Calculated properties

## VCrTlI6 in P312, No. 149, (11-20) surface plane, 14.2 Å film
DFT-LDA results
ionization potential: 5.03 eV

## Ba2CaSnTe4 in P2/m, neutral Ca vacancy, 32-atom cell
DD-r2SCANH results
theoretical widest gap in the density of states around EF: 2.175 eV